1. a-WO3 with 4.1 OH/nm² (W native oxide model), full inhibitor layer of acetic acid (bound by AcOH + OH* → C2H3O2* + H2O), lateral cell area 1.46 nm², 3.4 molecules per square nanometre: r2SCAN+rVV10 (remark: another form might fill its gaps; one patch of a glass that a learned potential made) mean length of the O-W bonds to the surface 1.91 Å, mean Bader charge of a molecule's largest adsorbed fragment -0.52 e, change in the cell's dipole moment from the uninhibited surface (positive if its positive end points outward) 0.21 e Å
2. clean tungsten (110) surface, full inhibitor layer of benzoic acid (bound by PhCOOH → C7H5O2* + ½ H2), lateral cell area 1.48 nm², 2.0 molecules per square nanometre: r2SCAN+rVV10 mean length of the O-W bonds to the surface 2.04 Å, mean length of the C-W bonds to the surface 2.44 Å, mean Bader charge of a molecule's largest adsorbed fragment -2.21 e, change in the cell's dipole moment from the uninhibited surface (positive if its positive end points outward) 0.66 e Å